crystal, space group, functional, result
AlInLa, "Immm, No. 71", r2SCAN, free-carrier plasma frequency 3.47 eV; Fermi-surface rms average of vF 5.09 ×10⁵ m/s; resistivity–mean free path product (ρλ) 22.0 ×10⁻¹⁶ Ω m²; lowest Drude plasma frequency 2.69 eV; largest intraband plasma frequency 3.90 eV; ρλ product along the best axis 18.8 ×10⁻¹⁶ Ω m²
AgLaTeSe, "P21/c, No. 14", r²SCAN+rVV10, EFG tensor eigenvalue Vzz for Te 20.3 ×10²¹ V/m²; Te-site field-gradient asymmetry parameter 0.72; EFG tensor eigenvalue Vzz for Se 7.35 ×10²¹ V/m²; Se-site field-gradient asymmetry parameter 0.53